Simulation summary

Crystal & Method & Result \\
\hline
bromine incorporated at one Si lattice site 6.1 Å beneath the CoSi$_{2}$(111) surface (Si-terminated) & rev-vdW-DF2 & height of Br relative to the top atomic plane of the clean surface -5.93 angstrom; Br displacement from the ideal lattice site 0.16 angstrom; r(Br–nearest Co) 2.36 angstrom; r(Br–nearest Si) 2.78 angstrom; net Bader charge of Br -0.31 e; maximum relaxation distance of any host atom 0.21 angstrom \\
Br in place of one Rh atom 2.2 Å below the Rh(111) surface & rev-vdW-DF2 & height of Br relative to the top atomic plane of the clean surface -1.73 angstrom; Br displacement from the ideal lattice site 0.46 angstrom; r(Br–nearest Rh) 2.44 angstrom; net Bader charge of Br 0.00 e; maximum relaxation distance of any host atom 0.24 angstrom \\